Calculated properties

1. WC-type MoN (P-6m2), -1% uniaxial strain along [1-100]: PBEsol lattice constant a 2.826 Å, lattice constant c 2.834 Å, density 9.258 g/cm³, mean distance to the nearest neighbour 2.160 Å, shortest distance from Mo to its first shell of neighbours 2.160 Å, longest distance from Mo to its first shell of neighbours 2.168 Å; vs experiment: unstrained MoN (Bh (WC type), P-6m2): a = 2.86, c = 2.8 Å; unstrained MoN (hexagonal): density = 9.2 g/cm³ (298 K)